Computed values

We ran ωB97M-V/SMD//B3LYP-D4 on the Si-N cleavage reaction in the SiN_x wet etch by aqueous HCl (model cluster Si(NHSiH$_3$)$_2$F-NHSiH$_3$) (associative reaction path, 1 M etchant as a preformed complex, 3 added explicit waters) (remark: this method missed its lab check; the change with temperature is unreliable; ωB97M-V's Si-N barriers are far below those from measured etch rates) and found that its ΔG‡ at 80 °C (maximum rise in G from the reactants or any prior on- or off-path minimum) is 82.4 kJ/mol and its log10 of the pseudo-first-order Eyring rate constant per bond in s⁻¹ at 80 °C and 1 mol/L preassociated etchant is 0.7.
When substitutional Ta on one Si site 0.4 Å below the Si-terminated TaSi$_2$(10$\bar{1}$2) surface is calculated with r2SCAN+rVV10 on rescaled rev-vdW-DF2 geometries (remark: the same calculation in rev-vdW-DF2 missed its lab check on pure metals), the substitution energy E$_{sub}$ (Ta on the Si site, elemental solid reference states) is 2.00 eV and the energy change on moving the impurity to this site from an equivalent site 4.2 Å below the surface is 0.14 eV.
We ran PBEsol ΔSCF on r2SCAN+rVV10 geometries on a surface Al atom (bonded to 3 N, and to C of the adsorbate; 0.1 Å below the adsorbate-free surface's top heavy atom) beside the adsorbed product of the step SiMe3(NMe2) → SiMe3* + NMe2* on bare (10$\bar{1}$0) face of AlN (θ = 1.08 nm⁻²) (remark: its lab check passed, but had no case like this; the product may have lower forms) and found that its Al 2p3/2 binding energy shift relative to the substrate peak is 0.61 eV.
We ran ωB97M-V//ωB97X-D3(BJ) on gaseous Ga(allyl)Me2 (name: (allyl)dimethylgallium) (remark: not checked against measurements) and found that its IP_vert is 8.41 eV, its adiabatic IE is 7.53 eV, its adiabatic electron affinity (EA_a) is 0.06 eV and its VDE (anion) is 0.82 eV.
We ran HSE06 on r2SCAN geometries on an O atom (bonded to 2 In, 1 Ga and 1 Zn; to 1 In, 1 Ga and 2 Zn without the defect; 3.37 Å from the defect) at an O vacancy (charge +2; the missing O was bonded to 1 In, 1 Ga and 2 Zn; nearest metals Zn at 1.8 Å, In at 2.1 Å, Zn at 2.5 Å, Ga at 2.7 Å and Zn at 3.1 Å) in amorphous In-Ga-Zn oxide (In:Ga:Zn = 2:1:3) (remark: such values missed their lab check; a learned potential made the glass; includes a lasting rearrangement of the glass) and found that its nuclear quadrupole coupling constant C_Q of ¹⁷O is -3.72 MHz.
We ran HSE on fluorine incorporated in place of oxygen in the amorphous InGaZnO$_4$ network (former O site (originally 3 × Zn at 1.92/1.95/2.22 Å, 1 × In at 2.09 Å)) (remark: a learned potential made the glass; not checked against measurements; one site in one model) and found that its incorporation energy of ½F$_2$ into the O vacancy (initial charge 0, final charge +1, Fermi energy at the CBM, negative if exothermic) is -4.40 eV and its incorporation energy of ½F$_2$ into the O vacancy (initial charge +2, final charge +1, Fermi energy at the CBM, negative if exothermic) is -4.81 eV.
We ran PBEsol ΔSCF on r2SCAN+rVV10 geometries on an N atom (bonded to 2 C and Sn, and to Si of the surface; N-C 1.46 to 1.47 Å, N-Sn 2.46 Å, N-surface Si 1.86 Å; one of 2 alike) of intact adsorbed Sn(NMe2)4 on (111)-oriented CoSi$_2$ with a bare surface ending in the atomic planes Si, Co, Si (θ = 0.91 nm⁻²) (remark: its lab check passed, but had no case like this; partly dissociated, with a bond stretched by over 18%; at best metastable, as a reacted form is lower) and found that its N 1s binding energy (referenced to the Fermi level, calibrated to one measured line) is 398.69 eV.
When a vacancy of Hf in monoclinic HfO2 in P21/c (charge +1, spin 1/2, about C1 symmetry, nucleus: O with 3 Hf at 2.10 to 2.22 Å and 1 O at 2.19 Å, with the most spin) is calculated with HSE (remark: a lower, rearranged state exists; the state is in doubt), the ¹⁷O principal hyperfine coupling constant (smallest in magnitude) is 66.5 MHz, the principal component of A(¹⁷O) with the second-largest magnitude is 66.8 MHz, the oxygen-17 hyperfine interaction tensor eigenvalue farthest from zero is -250 MHz and the core spin-polarisation contribution to A$_{iso}$(¹⁷O) is 90.8 MHz.
We ran r2SCAN+rVV10 on a surface O atom (bonded to 2 Al, and to Si of the adsorbate; accepting an H bond from O; 0.1 Å above the adsorbate-free surface's top heavy atom) beside the adsorbed product of the step O-H* + SiH2(NEt2)2 → O-SiH2(NEt2)* + HNEt2 on hydroxylated α-Al2O3(0001), with 15.3 bridging OH per nm² (coverage 0.73 per nm²) (remark: the product may have lower forms) and found that its smallest bonded O–Al distance is 1.84 angstrom, its largest bonded O–Al distance is 2.01 angstrom, its O–Si bond length to the adsorbate is 1.63 angstrom and its H···A hydrogen-bond length (accepted from O) is 2.22 angstrom.
When the gas-phase reaction Ru(C2H5)Cp(CO)2 + cyclo[NHSiH2NHSiH2] → Ru(NHSiH2NHSiH2CH2CH3)Cp(CO)2 (second reactant: a molecular model of a silazane ring of two Si; surface modeled: silicon nitride) is calculated with PW6B95-D3(BJ)//ωB97X-D3(BJ) (remark: not checked against measurements; a structure keeps a stray imaginary mode), the enthalpy of reaction at 298 K is -19.7 kJ/mol.
We ran binary-encounter-Bethe (BEB) theory on Hartree-Fock orbitals with an ωB97M-V threshold on gaseous AgI (name: silver monoiodide) (remark: not checked against measurements; its ionization threshold is unsure; Hartree-Fock's electronic state may differ from DFT's) and found that its peak total electron-impact ionisation cross-section is 11.2 Å² and its energy of the electron-impact ionisation cross-section maximum is 56 eV.
When HfCl4 adsorbed on a full inhibitor layer of hexafluoroacetylacetone (enol) (bound by Hhfac + NH2* → C5HO2F6* + NH3; 1.7 per nm²) on amorphous Si$_3$N$_4$ surface with 4.3 NH$_2$ nm⁻² and 4.3 NH nm⁻² (lateral cell area: 1.16 nm²) is calculated with rev-vdW-DF2//r2SCAN+rVV10 (remark: not checked against measurements; one patch of a glass that a learned potential made; the slab has a lower form), the molecular adsorption energy (negative if bound) is -0.54 eV.
We ran ωB97M-V//ωB97X-D3(BJ) on gaseous NbO2F (name: fluorodioxoniobium) and found that its Nb 4d character of the added electron's orbital in the geometry-optimised anion is 47 %, its Nb 5s character of the added electron's orbital in the geometry-optimised anion is 34 %, its O 2p character of the added electron's orbital in the geometry-optimised anion is 8 %, its fraction of the relaxed anion's excess-electron orbital outside the occupied free-atom shells is 10 % and its root-mean-square radius of the excess electron's orbital at the optimized anion geometry is 1.7 angstrom.
When the gas-phase dissociative electron attachment e⁻ + InMe2(NHtBu) → InMe(NHtBu) + CH3⁻ is calculated with B2GP-PLYP-D3(BJ)//ωB97X-D3(BJ) (remark: not checked against measurements), the thermodynamic threshold energy at 0 K is 2.70 eV.
When the reactant complex of the gas-phase reaction MoO2Br2 + Si(OH)(OSiH3)3 → MoO2(OSi(OSiH3)3)Br + HBr (singlet; second reactant: a molecular model of a lone silanol; surface modeled: silica) is calculated with ωB97X-D3(BJ), the molar entropy at 298 K and 1 bar referenced to the isolated reactants is -205.4 J/(mol K) and the total Hirshfeld charge of the reactant 1 fragment is -0.03 e.
When Mo self-diffusion along the Σ3 (111)[1-10] symmetric tilt grain boundary in bcc Mo is calculated with r²SCAN (remark: this method missed its lab check), the activation energy Q for diffusion parallel to [1$\bar{1}$0], incl. any defect formation is 1.73 eV, the activation energy Q for diffusion parallel to [11$\bar{2}$], incl. any defect formation is 1.76 eV and the activation energy difference relative to bulk diffusion, along the easiest direction is -2.69 eV.
When the gas-phase dissociative ionization e⁻ + TaCl4(OCH2CF3) → TaCl4 + OCH2CF3⁺ (rearranged) + 2 e⁻ is calculated with PBE0-D3(BJ)//ωB97X-D3(BJ) (remark: not checked against measurements), the thermodynamic threshold energy at 0 K is 11.84 eV.
When an Al atom (bonded to 3 Cl, and to O of the surface) of intact adsorbed AlCl3 on amorphous SiO$_2$ after drying, with 1.4 free OH/nm² and exposed, strained Si centers (θ = 0.69 nm⁻²) is calculated with PBEsol ΔSCF on r2SCAN+rVV10 geometries (remark: its lab check passed, but had no case like this; one small patch, and a learned potential made the glass; the surface is metastable, as it has a lower form; its calibration, in a metal, may not carry over; at best metastable, as a reacted form is lower), the binding energy E$_b$ of the aluminum 2p3/2 level with respect to the vacuum level of the surface without adsorbates (calibrated to one measured line) is 80.57 eV.
We ran PW6B95-D3(BJ)//ωB97X-D3(BJ) on the gas-phase reaction Al(CH3CH(CH3)O)(CH3)2 + Si(NH2)4 → Al(CH3)2(NH2) + Si(NH2)3(OCH(CH3)2) (second reactant: a molecular model of an amino group; surface modeled: silicon nitride) (remark: not checked against measurements) and found that its TS enthalpy at 298 K relative to separated reactants (singlet pathway, step 2 of 2) is -78.4 kJ/mol.
We ran transition-state theory on optB88-vdW//r2SCAN+rVV10 on HfI4 adsorbed on a full inhibitor layer of 3-hexyne (bound by hexyne → C6H9* + ½ H2; 3.4 per nm²) on clean W(110) surface (surface cell area 1.48 nm², p = 10 Pa) (remark: not checked against measurements; with estimated vibrations) and found that its log₁₀ of the equilibrium fractional surface coverage of the undissociated molecule at 250 °C, reactions excluded is -7.9.
We ran GGA-PBEsol on AlN (wurtzite), Mg content 25% and Hf content 25% of cation sites (σ = 0, monodomain, single SQS configuration, Al$_{24}$Mg$_{12}$Hf$_{12}$N$_{48}$) (remark: the same calculation in r2SCAN+rVV10 missed its lab check) and found that its d33,f (clamped film, along c) is 26.19 pm/V.
We ran transition-state theory on r2SCAN+rVV10 with PBEsol's prefactor on a single Ir adatom at a square-microfacet (A-type) step on the Ru(0001) surface (remark: this method missed its lab check on barriers; the slab's magnetism may be an artefact) and found that its terrace site-to-site jump frequency per path at 25 °C is 93 s⁻¹, its terrace site-to-site jump frequency per path at 100 °C is 12000 s⁻¹, its terrace site-to-site jump frequency per path at 250 °C is 3e+06 s⁻¹ and its terrace site-to-site jump frequency per path at 400 °C is 6.3e+07 s⁻¹.
When the thermal ALD recipe for Rh on Rh(111) (Rh(acac)3 dose, purge, O$_3$ dose, purge) (doses: 10 Pa for 2 s then 100 Pa for 10 s, with 5 s purges, acac: acetylacetonate) is calculated with a mean-field microkinetic model on r2SCAN+rVV10//rev-vdW-DF2 (worse than guessing on published processes) (remark: this model missed its lab check; the model has no sink for the precursor's carbon, so any that stays limits growth; the slab's lower magnetic state isn't used), the lower bound of the atomic layer deposition temperature window, scanned over 50–400 °C is 200 °C.
We ran CCSD(T)//ωB97X-D3(BJ) on gaseous V(NH2)2 (name: diamidovanadium) (remark: not checked against measurements; a ground state's spin is unsure; the ion may have a lower form) and found that its adiabatic electron affinity (EA_a) is 0.30 eV and its VDE (anion) is 0.72 eV.